DFT results

According to PET-OMat-S (machine-learned potential), monoclinic FeMoPBi (space group Pm) has a B0 of 98 GPa.
According to PET-OMAD-S (machine-learned potential), cubic ZrSc3N4 (space group Pm-3m) has a B0 of 207 GPa.
At the revPBE level, ZnAg3 (space group Cmmm) shows a B0 of 79 GPa.
According to PET-OMat-S (machine-learned potential), monoclinic ordered Hf0.5Zr1.5Cu (space group P2/m) has a B0 of 105 GPa.